- Ac2O3 (actinium oxide) [R-3c], (01-12) slab: r²SCAN semilocal ionization energy 3.66 eV, CBM depth below vacuum (semi-local functional) 0.15 eV
- Co3Ir (001) [C2/m], slab: large: r²SCAN O adsorption energy (r2SCAN) 0.36 eV